Compound  Space group  Theory  abs. cross section per particle volume (small sphere in water, 400–700 nm) [μm²/μm³]  abs. cross section per particle volume (small sphere in water, 700–1350 nm) [μm²/μm³]
Ca2AgGa3Al4  P-4m2  r2SCAN  9.4  5.7